Calculations on interstitial Si in wurtzite BeO (P63mc) with G₀W₀@r2SCAN + r2SCAN relaxation energies (remark: a lower state may be missing; the host's gap may be too narrow; not converged with the cell's size; not checked against measurements) yield an ε(0/-1) − E_v of 7.53 eV and an ε(-1/-2) − E_v of 8.13 eV.

With dielectric-dependent range-separated hybrid r2SCAN, we obtain for Mo_Te in free-standing monolayer 2H-MoTe2 (remark: such values missed their lab check) an ε(+2/+1) − E_v of -0.17 eV, an E_c − ε(+2/+1) of 2.07 eV, a defect level ε(+2/+1) with respect to the vacuum level of -5.57 eV, an ε(+1/0) − E_v of 0.56 eV, an E_c − ε(+1/0) of 1.35 eV and a defect level ε(+1/0) with respect to the vacuum level of -4.84 eV.

With r²SCAN, we obtain for F on O's site next to interstitial H in α-Al2O3 (R-3c) (in its lowest form at each charge) (remark: the pair may not be bound; not checked against measurements) an ε(+2/0) − E_v of 4.06 eV, a pressure derivative of the (+2/0) level position above the valence-band maximum of -5 meV/GPa and a pressure dependence of the (+2/0) level depth below E_C, d(E_C − E_T)/dP of 54 meV/GPa.

With G₀W₀@r2SCAN + r2SCAN relaxation energies, we obtain for a tantalum-for-aluminum substitution in Al3N4Y (Cm) (chemically ordered alloy, 2a site, 4 N neighbors, mean bond length 1.95 Å) (remark: spin-orbit coupling matters here, and is left out; less sure for a partly filled d or f shell; the host's gap may be too narrow; not converged with the cell's size; not checked against measurements) an ε(+2/+1) − E_v of 2.97 eV and an ε(+1/0) − E_v of 3.43 eV.